DFT results

## Sr6Sn2NS (Fm-3m)
r2SCAN+rVV10 results
per-atom electron population of the occupied Sn(5s) states: 1.7
barycentre of the filled part of the Sn 5s band referenced to the Fermi energy: -6.06 eV
per-atom electron population of the occupied Sn(5p) states: 4.1
barycentre of the filled part of the Sn 5p band referenced to the Fermi energy: -0.58 eV
per-atom electron population of the occupied N(2p) states: 4.9
barycentre of the filled part of the N 2p band referenced to the Fermi energy: -1.48 eV